1. BaPt₂As₂ (No. 139), neutral antisite Pt on the As sublattice (PtAs) (6-fold site), 30 atoms per supercell, pure elements as reference: r²SCAN defect formation energy 0.91 eV
2. CuGa₂AsS₂ (No. 119), Ge-for-Ga substitution (GeGa), 1 out of 10: WC (remark: doubtful: the moment doesn't fit the electron count, so bands are partly filled on this k-mesh) total spin magnetic moment of the cell 0.643 μ_B, max. atomic spin moment m_s 0.127 μ_B
3. Mg₃Cd₂ZnTe₆ (No. 115), Bi-for-Te substitution (BiTe) (site 2 of 3), 1 out of 24: r²SCAN a-axis length 4.545 angstrom, c lattice constant 19.48 angstrom, mean dopant–neighbour distance over the 4 closest atoms 2.873 angstrom, relative change in volume per atom 0.360 %
4. (112̄0) SrCuBi surface (No. 194), 4.6 Å thick: r²SCAN mean distance to the closest neighbouring atom 2.739 angstrom, film thickness (nucleus to nucleus) 2.721 angstrom, minimum atomic pair distance r_min 2.590 angstrom
5. Mg₂ZnS₂Se (No. 36), Ga-for-Zn substitution (GaZn), 1 out of 8: BLYP (remark: doubtful: the moment doesn't fit the electron count, so bands are partly filled on this k-mesh) total spin magnetic moment of the cell 0.544 μ_B, max. atomic spin moment m_s 0.167 μ_B
6. CaSc₂Pt₃ (No. 123), Y-for-Ca substitution (YCa), 1 out of 4: SCAN+rVV10 (remark: doubtful: it includes the strain energy of another functional's geometry) substitutional energy -0.72 eV
7. Ti4CoPd (P4/mmm): HSE06 calculated E_g 0.00 eV
8. Sc₄Ga₂O (No. 139): SOGGA electronic DOS in a window of about ±0.2 eV centered on the Fermi energy 0.545 states/eV per atom
9. Ba₃RuCu₂O₉ (No. 164): HSE06 electronic DOS in a window of about ±0.4 eV centered on the Fermi energy 0.239 states/eV per atom, spin polarization near E_F 63.64 %, max. atomic spin moment m_s 1.041 μ_B
10. Zr4AgZn (P4/mmm), neutral Zn-on-Zr antisite (13-fold site), 24-atom cell: HSE06 electronic DOS in a window of about ±0.4 eV centered on the Fermi energy 0.524 states/eV per atom
11. V₂W₃N₅ (No. 187), Nb-for-vanadium substitution (Nb_V), 1 out of 8: HSE06 (remark: doubtful: the cells may differ in a second way, such as a distortion that only some of them made, so their differences needn't come from the stated change) electronic DOS in a window of about ±0.4 eV centered on the Fermi energy 0.286 states/eV per atom
12. H6Cu3ZnO6Cl2 (P-3m1): HSE06 calculated width of the largest electronic gap close to E_F 3.787 eV, calculated highest occupied to lowest unoccupied eigenvalue gap 3.787 eV, max. atomic spin moment m_s 0.743 μ_B
13. (100) RhAg₂F₈ surface (No. 12), 4.8 Å thick: GGA-PBEsol electronic DOS in a window of about ±0.2 eV centered on the Fermi energy 0.756 states/eV per atom, spin polarization near E_F -55.47 %, max. atomic spin moment m_s 0.951 μ_B
14. (100) Sb₆S₂Te₇ surface (No. 12), 8.3 Å thick: GGA-PBEsol specific surface energy 0.32 J/m²
15. (100) TlHF₂ surface (No. 140), 14.6 Å thick: vdW-DF3-opt2 (remark: doubtful: it includes the strain energy of another functional's geometry) specific surface energy 0.23 J/m²
16. CrMnSe4 (P2/m), sheet, 2 layers: r²SCAN+rVV10 magnetic moment 0.87 μB/atom
17. PdAuBi₆ (No. 148), neutral antisite Au on the Pd sublattice (AuPd), 32 atoms per supercell, pure elements as reference: WC (remark: doubtful: it includes the strain energy of another functional's geometry) defect formation energy 0.62 eV
18. H₂CuSeO₅ (No. 2): DD-r²SCANH (remark: doubtful) calculated width of the largest electronic gap close to E_F 4.958 eV
19. (100) ordered Si₀.₅Ge₀.₅ surface (No. 51), 7.8-Å-thick slab passivated with hydrogen: HSEsol+SOC calculated E_g 1.69 eV [expt.: Si0.5Ge0.5 (alloy, amorphous): optical gap = 1.43 eV (film, hydrogenated a-Si,Ge:H, about 50 at.% Ge, magnetron sputtered, Tauc plot)]
20. TiSnPt2S8 (P3m1), neutral Sn interstitial, 36-atom cell: HSE06 (remark: doubtful) max. atomic spin moment m_s 0.364 μ_B
21. CaPd4Sn2 (I4/mcm), (101) surface, 11.6 Å film: GGA-PBEsol calculated E_g 0.00 eV
22. Sr2Pd5P2 (P4/mmm), neutral Pd vacancy (12-fold site), 36-atom cell, from the pure elements: r²SCAN defect formation energy 0.85 eV
23. Ca₄Au₅In (No. 123), neutral In-site vacancy (VIn), supercell size: 40 atoms: vdW-DF electronic DOS in a window of about ±0.4 eV centered on the Fermi energy 0.537 states/eV per atom
24. LaY₄Cu₅ (No. 123), Zr-for-Y substitution (ZrY) (site 2 of 2), 1 out of 16: r²SCAN+SOC electronic DOS in a window of about ±0.4 eV centered on the Fermi energy 0.691 states/eV per atom
25. RbKAuSb (No. 40): r²SCAN a-axis length 6.781 angstrom, length of lattice vector b 7.883 angstrom, c lattice constant 10.79 angstrom
26. BeHg₂Te₃ (No. 8): HSE06 calculated width of the largest electronic gap close to E_F 1.161 eV, calculated highest occupied to lowest unoccupied eigenvalue gap 1.161 eV
27. CuGa₂AsSe₂ (No. 36): HSEsol calculated E_g 0.77 eV
28. ScAgGa (P-6m2): GGA-PBEsol ΔH_f -0.49 eV atom⁻¹
29. WCr₂ (No. 194): r²SCAN ΔH_f 0.28 eV atom⁻¹
30. Co₃PdFe (No. 63): EAM (force field) θ_D from elastic constants 338.8 K
31. (112̄0) CaCu₂S₂ surface (No. 164), 3.8 Å thick: EV93 calculated E_g 1.22 eV
32. NaNpCO5 (Pmn21), (100) surface, 7.3 Å film: r²SCAN (remark: doubtful: the cell isn't fully relaxed) magnetic moment 0.25 μB/atom